Computed values

Crystal; Symmetry; Theory; Result
monoclinic Cu2 Hg1 S1 Se3 Sn1; Cm; HSE; computed band gap 0.4 eV
cubic Cu1 Fr2 I6 Tl1; Fm3̄m; r2SCAN+rVV10; volume 40 Å³ per atom
orthorhombic Al1 O22 Sr2 V11; Amm2; r2SCAN+U; "electrons per atom (filled shells, Al 3p) 0.7; band centre from the valence band top (filled shells, Al 3p) -5.48 eV; electrons per atom (filled shells, V 3d) 3.0; band centre from the valence band top (filled shells, V 3d) -3.16 eV; electrons per atom (filled shells, O 2p) 5.0; band centre from the valence band top (filled shells, O 2p) -4.59 eV"
Sc5TiZn6; Cmmm; r²SCAN; "plasma frequency 3.20 eV; rms Fermi velocity 3.27 ×10⁵ m/s; resistivity times mean free path 17.4 ×10⁻¹⁶ Ω m²; lowest plasma frequency 2.97 eV; highest plasma frequency 3.34 eV; resistivity times mean free path along best axis 15.8 ×10⁻¹⁶ Ω m²"
orthorhombic Pd1 Rh1 Zr1; Cmmm; r²SCAN; resistivity times mean free path along worst axis 27.3 ×10⁻¹⁶ Ω m²
triclinic Ba1 Co1 La1 Nb1 O6; P1; r2SCAN+U; "gap slope with pressure -22.3 meV/GPa; computed gap slope with log volume 3.27 eV; computed least direct gap slope with log volume 3.11 eV; log moment slope with log volume 0.00; hydrostatic bulk modulus 146 GPa"
KVO2(HPO4); Pbca; r²SCAN; "field gradient Vzz (K) 1.41 ×10²¹ V/m²; field gradient's asymmetry (K) 0.85; quadrupole coupling size (K) 2.05 MHz; highest NQR line (K) 1.14 MHz; field gradient Vzz (V) -5.72 ×10²¹ V/m²; field gradient's asymmetry (V) 0.42"
FePtSnO6; P42nm; HSE; "sizes of the largest moments within atomic spheres (Fe) 4.04 μB; sizes of the largest moments within atomic spheres (Pt) 0.33 μB; sizes of the largest moments within atomic spheres (O) 0.24 μB"